Simulation summary

Q: What does r²SCAN give for LaZr2Si (Cmcm)?
A: The near-Fermi-level density of states (DOS, window half-width ≈ 0.2 eV) is 1.179 states/eV per atom.

Q: What does r2SCAN+SOC give for trigonal palladium ditelluride (P-3m1, trigonal) ((10-10) biaxial strain, ε = +1.5%)?
A: The near-Fermi-level density of states (DOS, window half-width ≈ 0.2 eV) is 0.474 states/eV per atom, the average electron speed at the Fermi level is 5.775 10⁵ m/s, the strain energy Es is 2.608 meV atom⁻¹ and the average of the two in-plane principal stresses (tension taken as positive) is 1.131 GPa.

Q: What does r2SCAN-L give for tetragonal N5Y4Zr (I4/m, tetragonal)?
A: The near-Fermi-level density of states (DOS, window half-width ≈ 0.2 eV) is 0.150 states/eV per atom.

Task: estimate the r²SCAN result for monoclinic Al2PtTi (P2_1/m, monoclinic).
Answer: near-Fermi-level density of states (DOS, window half-width ≈ 0.2 eV) 0.478 states/eV per atom

Q: What does r²SCAN give for orthorhombic CsMgNaPb (Ama2, orthorhombic) ([001] axis strained uniaxially by -1.5%) (remark: doubtful: the average over energy may be far from the value at the Fermi level itself, and can even change the other way)?
A: The near-Fermi-level density of states (DOS, window half-width ≈ 0.2 eV) is 0.270 states/eV per atom.

Q: What does HSE12 give for monoclinic cobalt monosilicide (C2/m, monoclinic)?
A: The near-Fermi-level density of states (DOS, window half-width ≈ 0.2 eV) is 0.250 states/eV per atom.

Task: estimate the MS2 result for beta-molybdenum digermanide (I4/mmm, tetragonal) ((100) biaxial strain, ε = -2.4%).
Answer: near-Fermi-level density of states (DOS, window half-width ≈ 0.2 eV) 0.143 states/eV per atom

Task: estimate the r²SCAN result for rhombohedral N2NbRuZr (R3m, rhombohedral).
Answer: near-Fermi-level density of states (DOS, window half-width ≈ 0.2 eV) 0.544 states/eV per atom